formula; space group; system; method; remark; result
W(110) with no preadsorbed species; -; "band of the in-plane vibration of H bonded to three W (mixed with the up-and-down vibration of H bonded to three W; the higher in wavenumber of 2 such; one mode per cell) at the reacting site before the step Cl* + H* → HCl (earlier: HCl dissociates at a bond to H), cell area 1.1 nm²"; PBEsol; such values missed their lab check in r2SCAN+rVV10; harmonic frequency 896 cm-1
bare Si(100), with buckled dimers (p(2×2)); -; "gain peak (mostly the antisymmetric deformation of CH3 bonded to N; the 2nd highest in wavenumber of 3 such) in the infrared difference spectrum (after less before, reacting groups only, field normal to the surface, 20 cm-1 line width) of the step Hf(NEtMe)4 → Hf(NEtMe)3* + NEtMe*, 1.2 nm² cell"; r²SCAN+rVV10; the product may have lower forms; harmonic frequency 1448 cm-1
molybdenite (molybdenum disulphide); P6₃/mmc; O-W pair (O_S–W_Mo), 2H polytype, at the measured lattice, charge 0, Cs symmetry, local vibrational mode: the highest of 3; RPBE; -; harmonic vibrational frequency 535 cm-1
clean Si0.25Ge0.75(001)-2×1; -; band of the bend of SiH bonded to two Ge and Si (2 modes per cell) at the reacting site after the step SiH4(g) → SiH3* + H* (at the two atoms of one dimer (bare Si and bare Si)), cell area 2.5 nm²; rev-vdW-DF2; the product may have lower forms; intensity-weighted band centre (harmonic) 580 cm-1
OH-terminated monoclinic HfO₂(001) (7.6 bridging OH nm⁻²); -; band of the O-H stretch of OH bonded to three Hf (one mode per cell) at the reacting site after the step O-H* + HfCl4 → O-HfCl3* + HCl, cell area 1.1 nm²; PBEsol; "such values missed their lab check in r2SCAN+rVV10; the product may have lower forms"; harmonic frequency 3585 cm-1
alpha-quartz silica; P3₂21; Al-Mg pair (Al_Si–Mg_Si), charge -1, C1 symmetry, local vibrational mode: the only one, an asymmetric O-O-Si stretch, in a phonon gap; r2SCAN; "its lab check passed, but had no case like this; may lie within the host's longitudinal optical band"; "harmonic vibrational frequency 913 cm-1; harmonic LVM frequency with the defect's ¹⁶O replaced by ¹⁸O 883 cm-1"
beta-silicon nitride; -; Mg-H pair (Mg_Si–Hᵢ), charge -1, C1 symmetry, local vibrational mode: the highest of 3 found about its light atoms, mainly a stretch of N-H; PBEsol at r²SCAN's lattice; "further local modes may be missing; rough, as the stretch pulls hard on its neighbours"; harmonic vibrational frequency 2739 cm-1
wurtzite zinc oxide; -; Na-H pair (Na_Zn–Hᵢ), charge 0, Cs symmetry, local vibrational mode: the 3rd highest of 4, a bend or wag of H across its bond to O; PBEsol at r²SCAN's lattice; -; harmonic vibrational frequency 800 cm-1
alpha-gallium nitride; -; Ca-Li pair (Ca_Ga–Li_Ga), charge -2, Cs symmetry, local vibrational mode: the 3rd highest of 5 found about its light atoms, in a phonon gap; HSE06 at r²SCAN's lattice; "its lab check passed, but had no case like this; the defect has a further local mode, which wasn't calculated; further local modes may be missing"; harmonic vibrational frequency 418 cm-1
monoclinic ZrO2; P21/c; Al on Zr's site next to C on O's site, charge +3, at a 3-fold site of O, C1 symmetry, local vibrational mode: the 2nd highest of 3, mainly a stretch of O-C; RPBE at r²SCAN's lattice; its lab check passed, but had no case like this; harmonic vibrational frequency 1258 cm-1
gaseous HfHCl⁻; -; doublet, anion of: chlorohydridohafnium; ωB97X-D3(BJ); -; "harmonic vibrational frequency of mode 1 of 3 (ascending order) 40 cm-1; harmonic vibrational frequency of mode 2 of 3 (ascending order) 300 cm-1; harmonic vibrational frequency of mode 3 of 3 (ascending order) 1410 cm-1"
corundum (aluminum oxide); -; C-Ga pair (C_Al–Ga_Al), charge +1, C1 symmetry, local vibrational mode: the 2nd highest of 3; PBEsol at r²SCAN's lattice; its lab check passed, but had no case like this; harmonic vibrational frequency 1383 cm-1